Simulation summary

When Zr2TiNbGe2 (P-4m2) is calculated with BEEF-vdW (remark: doubtful: it includes the strain energy of another functional's geometry), the heat of formation is -0.70 eV atom⁻¹.
We ran LDA on tetragonal Hf₂GeAs₃ (P-4m2, #115) (remark: doubtful: it includes the strain energy of another functional's geometry) and found that its heat of formation is -0.79 eV atom⁻¹.
When tetragonal ScZrIn (I4mm, #107) is calculated with N12, the heat of formation is -0.28 eV atom⁻¹.
When trigonal Si₃Ge₂Sn (P3m1, #156) is calculated with r2SCAN, the heat of formation is 0.09 eV atom⁻¹.
When Mg2Y2Cu2As3P (Cm) is calculated with WC (remark: doubtful: it includes the strain energy of another functional's geometry), the heat of formation is -0.86 eV atom⁻¹.
When tetragonal Ag₂ZnSiO₄ (I-42m, #121) is calculated with PBEsol, the heat of formation is -1.41 eV atom⁻¹.
We ran PET-OMat-S (machine-learned potential) on LaPd4Zn (Cmmm) and found that its heat of formation is -0.73 eV atom⁻¹.
We ran PET-OMAD-S (machine-learned potential) on cubic WMo (Fd-3m, #227) and found that its heat of formation is 0.00 eV atom⁻¹.